Computed values

At the DFT-PBEsol level, rhombohedral Cs2O8PbSSe (R3m, no. 160) (remark: doubtful: the cell and its end members may not have kept one structure) shows a ΔE_mix vs. R-3m Cs2PbSe2O8 and R-3m Cs2PbS2O8 of 2.937 meV atom⁻¹.